First-principles data

the monocation [Cu(H2O)4]⁺ in water solution (tetrahedral, singlet) was studied in B3LYP-D4/C-PCM with 12 explicit outer waters, where its mean bond length ⟨Cu–O_w⟩ equals 2.156 Å, its average number of hydrogen bonds donated to outer-sphere water molecules equals 8 and its average number of hydrogen bonds accepted from outer-sphere water molecules equals 4. aqueous [Cu(H2O)6]³⁺ (octahedral, triplet) was studied in B3LYP-D4/C-PCM with 12 explicit outer waters (remark: a species often fell apart among outer waters), where its mean bond length ⟨Cu–O_w⟩ equals 2.000 Å, its number of H-bonds donated to outer-shell waters equals 12 and its number of H-bonds accepted from outer-shell waters equals 1.